Calculated properties

CdPbSSe (P4/mmm) by PET-OMat-S (machine-learned potential) → elastic constant C44 18.55 GPa, Poisson's ratio (Hill average) 0.283, longitudinal speed of sound in a polycrystal 3.597 km/s, transverse speed of sound in a polycrystal 1.978 km/s, elastic Debye temperature 222.6 K
GaAuO₂ (P6₃/mmc), using the AgGaO₂ cell parameters by PBE → elastic constant C44 29.41 GPa, Poisson's ratio (Hill average) 0.338, longitudinal speed of sound in a polycrystal 4.778 km/s, transverse speed of sound in a polycrystal 2.364 km/s, elastic Debye temperature 340.2 K
WTcO6 (P4/mmm) by PET-OMat-S (machine-learned potential) → elastic constant C44 72.43 GPa
AlIn₃P₂Sb₂ (R3m) by SevenNet-l3i5+D3(BJ) (machine-learned potential) → elastic constant C44 15.29 GPa, Poisson's ratio (Hill average) 0.338, Vickers hardness (empirical estimate) 2.839 GPa, longitudinal speed of sound in a polycrystal 3.940 km/s, transverse speed of sound in a polycrystal 1.950 km/s, elastic Debye temperature 213.6 K